Calculated properties

r2SCAN predicts that LaCu2Al5 in Immm has an elastic constant (C44) of 58.7 GPa, an elastic constant (C55) of 65.0 GPa and an elastic constant (C66) of 81.1 GPa. r2SCAN gives WIr3Ga2 in P4/mmm an elastic constant (C11) of 524 GPa, an elastic constant (C12) of 131 GPa, an elastic constant (C13) of 214 GPa, an elastic constant (C33) of 331 GPa, an elastic constant (C44) of 117 GPa and an elastic constant (C66) of 101 GPa. r2SCAN predicts that Y2Te4SO14 in P-1 has an elastic constant (C24) of 7.2 GPa, an elastic constant (C25) of 4.1 GPa, an elastic constant (C26) of -0.3 GPa, an elastic constant (C34) of 15.4 GPa, an elastic constant (C35) of 5.4 GPa and an elastic constant (C36) of 5.1 GPa. r2SCAN gives YB12H12 in C2/c (remark: elastically unstable) an elastic constant (C11) of 60.9 GPa, an elastic constant (C12) of 24.0 GPa, an elastic constant (C13) of 1.5 GPa, an elastic constant (C22) of 70.7 GPa, an elastic constant (C23) of 1.2 GPa and an elastic constant (C33) of 6.9 GPa. r2SCAN predicts that paranatrolite (Na2Al2Si3O10·3H2O) has an elastic constant (C11) of 118 GPa, an elastic constant (C12) of 36.2 GPa, an elastic constant (C13) of 31.6 GPa, an elastic constant (C22) of 87.7 GPa, an elastic constant (C23) of 38.0 GPa and an elastic constant (C33) of 56.4 GPa. r2SCAN+U predicts that ordered Mg0.5Zn0.5VO3 in Cm has an elastic constant (C44) of 73.5 GPa, an elastic constant (C55) of 21.4 GPa, an elastic constant (C66) of 25.9 GPa, an elastic constant (C15) of 12.5 GPa, an elastic constant (C25) of -2.0 GPa and an elastic constant (C35) of 16.6 GPa. r2SCAN gives Nb4W3Mo4 in C2/m an elastic constant (C11) of 371 GPa, an elastic constant (C12) of 179 GPa, an elastic constant (C13) of 200 GPa, an elastic constant (C22) of 376 GPa, an elastic constant (C23) of 193 GPa and an elastic constant (C33) of 348 GPa. r2SCAN predicts that TaPd5 in Cmmm has an elastic constant (C11) of 280 GPa, an elastic constant (C12) of 166 GPa, an elastic constant (C13) of 161 GPa, an elastic constant (C22) of 274 GPa, an elastic constant (C23) of 157 GPa and an elastic constant (C33) of 284 GPa. r2SCAN gives CrAl10 in Fd-3m an elastic constant (C11) of 135 GPa, an elastic constant (C12) of 67.7 GPa and an elastic constant (C44) of 61.8 GPa. r2SCAN predicts that Mg3PtO2(BO3)2 in C2/m has an elastic constant (C46) of -9.6 GPa. r2SCAN gives CaBi2O4 in Fdd2 an elastic constant (C44) of 35.8 GPa, an elastic constant (C55) of 40.1 GPa and an elastic constant (C66) of 11.0 GPa. r2SCAN+rVV10 gives C7H4Ag2O6S in P-1 an elastic constant (C11) of 74.5 GPa, an elastic constant (C12) of 23.3 GPa, an elastic constant (C13) of 27.8 GPa, an elastic constant (C22) of 34.3 GPa, an elastic constant (C23) of 35.5 GPa and an elastic constant (C33) of 109 GPa. r2SCAN gives T′-phase lanthanum copper oxide an elastic constant (C11) of 239 GPa, an elastic constant (C12) of 139 GPa, an elastic constant (C13) of 72.3 GPa, an elastic constant (C33) of 222 GPa, an elastic constant (C44) of 47.7 GPa and an elastic constant (C66) of 112 GPa. r2SCAN gives Ta2NbGe6 in C222 an elastic constant (C11) of 295 GPa, an elastic constant (C12) of 73.2 GPa, an elastic constant (C13) of 78.1 GPa, an elastic constant (C22) of 298 GPa, an elastic constant (C23) of 78.3 GPa and an elastic constant (C33) of 412 GPa. r2SCAN gives V4BC2 in Cmcm an elastic constant (C11) of 497 GPa, an elastic constant (C12) of 177 GPa, an elastic constant (C13) of 147 GPa, an elastic constant (C22) of 426 GPa, an elastic constant (C23) of 208 GPa and an elastic constant (C33) of 482 GPa. r2SCAN predicts that Mg6PdSn2 in P-62m has an elastic constant (C11) of 103 GPa, an elastic constant (C12) of 35.0 GPa, an elastic constant (C13) of 36.0 GPa, an elastic constant (C33) of 64.1 GPa and an elastic constant (C44) of 16.6 GPa. r2SCAN gives CsLuW2O8 in P2/c an elastic constant (C46) of 1.9 GPa. r2SCAN+U+rVV10 gives Cs3Mo2Cl9 in P63/mmc an elastic constant (C11) of 31.5 GPa, an elastic constant (C12) of 11.3 GPa, an elastic constant (C13) of 7.6 GPa, an elastic constant (C33) of 28.8 GPa and an elastic constant (C44) of 7.0 GPa. r2SCAN+rVV10 gives YCl3 (yttrium trichloride) in C2/m an elastic constant (C11) of 29.3 GPa, an elastic constant (C12) of 16.6 GPa, an elastic constant (C13) of 4.2 GPa, an elastic constant (C22) of 30.4 GPa, an elastic constant (C23) of 3.9 GPa and an elastic constant (C33) of 16.9 GPa. r2SCAN gives TiPt7Ge2 in I4/mmm an elastic constant (C11) of 302 GPa, an elastic constant (C12) of 188 GPa, an elastic constant (C13) of 180 GPa, an elastic constant (C33) of 248 GPa, an elastic constant (C44) of 79.1 GPa and an elastic constant (C66) of 126 GPa. r2SCAN gives BaSr2Si3O9 in P-1 an elastic constant (C11) of 138 GPa, an elastic constant (C12) of 46.2 GPa, an elastic constant (C13) of 37.0 GPa, an elastic constant (C22) of 140 GPa, an elastic constant (C23) of 39.8 GPa and an elastic constant (C33) of 158 GPa. r2SCAN gives Na2MgPb in P63/mmc an elastic constant (C11) of 63.2 GPa, an elastic constant (C12) of 15.3 GPa, an elastic constant (C13) of 5.3 GPa, an elastic constant (C33) of 38.5 GPa and an elastic constant (C44) of 13.6 GPa. r2SCAN predicts that Ti3Co2Ga3 in P-62m has an elastic constant (C11) of 255 GPa, an elastic constant (C12) of 102 GPa, an elastic constant (C13) of 92.2 GPa, an elastic constant (C33) of 222 GPa and an elastic constant (C44) of 101 GPa. r2SCAN gives La4Ga2Ge5 in P2/m an elastic constant (C11) of 130 GPa, an elastic constant (C12) of 51.8 GPa, an elastic constant (C13) of 32.3 GPa, an elastic constant (C22) of 131 GPa, an elastic constant (C23) of 45.8 GPa and an elastic constant (C33) of 130 GPa. r2SCAN predicts that LaPtAl6 in P4/mmm has an elastic constant (C11) of 184 GPa, an elastic constant (C12) of 36.9 GPa, an elastic constant (C13) of 65.2 GPa, an elastic constant (C33) of 161 GPa, an elastic constant (C44) of 61.4 GPa and an elastic constant (C66) of 46.3 GPa. r2SCAN gives TaMnNi in Imma an elastic constant (C11) of 321 GPa, an elastic constant (C12) of 83.1 GPa, an elastic constant (C13) of 128 GPa, an elastic constant (C22) of 359 GPa, an elastic constant (C23) of 120 GPa and an elastic constant (C33) of 326 GPa. r2SCAN gives Fe2Pt in C2/m an elastic constant (C11) of 242 GPa, an elastic constant (C12) of 202 GPa, an elastic constant (C13) of 139 GPa, an elastic constant (C22) of 213 GPa, an elastic constant (C23) of 182 GPa and an elastic constant (C33) of 267 GPa. r2SCAN gives ordered CaIrIn1.5Ga0.5 in Cm an elastic constant (C44) of 65.1 GPa, an elastic constant (C55) of 36.2 GPa, an elastic constant (C66) of 31.9 GPa, an elastic constant (C15) of -2.1 GPa, an elastic constant (C25) of 0.9 GPa and an elastic constant (C35) of -3.9 GPa. r2SCAN predicts that LiBeN in P21/c has an elastic constant (C11) of 150 GPa, an elastic constant (C12) of 68.2 GPa, an elastic constant (C13) of 92.7 GPa, an elastic constant (C22) of 162 GPa, an elastic constant (C23) of 44.8 GPa and an elastic constant (C33) of 250 GPa. r2SCAN+rVV10 gives AuO in C2/m an elastic constant (C46) of -0.9 GPa. r2SCAN predicts that Na2UO2(P2O7) in Pna21 has an elastic constant (C44) of 9.0 GPa, an elastic constant (C55) of 27.1 GPa and an elastic constant (C66) of 22.2 GPa. r2SCAN predicts that Hg6Si2O7 in C2/m has an elastic constant (C46) of 5.9 GPa.